DFT results

formula; space group; case; method; density of states N(E) averaged over approximately EF ± 0.4 eV [states/eV per atom]
CuO; P42/mmc; Bi substituting for Cu, 1 in 16; HSEsol; 0.353
V2NAs; P63/mmc; Nb on the vanadium site, substitution level 1/16; SG4; 0.734
Mo2Zn9Al3; P-3m1; neutral Al-on-Zn antisite (next to 2 Al, 2 Mo and 6 Zn), 42-atom simulation cell; DFT (LDA); 0.292
Pt5Ni3Si8; Pm; neutral vacant Pt site (site 1 of 5), 32-atom simulation cell; optB88-vdW; 0.261
Zr2CuGe4; Cmcm; -; DFT (r2SCAN); 0.282
YCuZn; P31m; Cd on the Zn site, substitution level 1/9; hybrid DFT (HSE06); 0.580
NbW3Mo2C3; P3m1; neutral vacant W site (site 3 of 3), 36-atom simulation cell; DFT (r2SCAN); 0.416
PdNiGe; P4/nmm; As on the Pd site, substitution level 1/8; r²SCAN+rVV10; 0.333